Computed values

La2SnO5 [Pccn]
functional: r²SCAN+rVV10
density: 7.16 g/cm³
energy above competing phases: 40 meV/atom
cohesive energy: 6.38 eV/atom

TiO(NO3)2 (titanium oxynitrate) [P-42_1c]
functional: r²SCAN+rVV10
density: 2.66 g/cm³
energy above competing phases: 5 meV/atom
cohesive energy: 4.63 eV/atom

Sm5Ni3C [P2_1/m]
functional: DFT-r2SCAN
density: 7.85 g/cm³
states at Fermi level: 0.793 per eV per atom

ordered Cs0.75Rb0.25Au [Pm-3m]
functional: DFT-r2SCAN
density: 5.66 g/cm³
energy above competing phases: 66 meV/atom
cohesive energy: 2.34 eV/atom

LiV2Mo4N8 [Cmcm]
functional: DFT-PBEsol
density: 7.10 g/cm³
energy above competing phases: 42 meV/atom
states at Fermi level: 0.43 per eV per atom

LaCu2Au4 [P2_1/c]
functional: DFT-r2SCAN
density: 13.57 g/cm³
energy above competing phases: 37 meV/atom
cohesive energy: 4.07 eV/atom
states at Fermi level: 0.38 per eV per atom

CuSiO3 (copper(II) metasilicate) [Pmma]
functional: r²SCAN+U
density: 3.67 g/cm³
energy above competing phases: 50 meV/atom

Zr2TiB2 [P4/mbm]
functional: DFT-r2SCAN
density: 5.86 g/cm³
cohesive energy: 6.29 eV/atom
states at Fermi level: 0.415 per eV per atom